First-principles data

Crystal	Symmetry	System	Theory	Remark	Isotropic component of the ¹⁷⁷Hf hyperfine tensor [MHz]	¹⁷⁷Hf dipolar HFC A_dip (A∥ = A_iso + 2A_dip) [MHz]
o-HfO2	Pca21	point defect In_Hf, charge +1, spin 1, about C1 symmetry, nucleus: Hf with 7 O at 2.04 to 2.21 Å, 2.18 Å from the atom with the most spin	PBEsol on HSE06 geometries	a lower, rearranged state exists; the electron may be partly the host's own; the isotropic part lacks core polarization	-7.40	-0.17